Simulation summary

| Formula | Symmetry | Case | Functional | Remark | Surface energy per unit area [J/m2] |
|---|---|---|---|---|---|
| LaLuO$_3$(11$\bar{2}$0) | P3m1 | 7.5-Å-thick slab | PBEsol | doubtful: it includes the strain energy of another functional's geometry | 1.06 |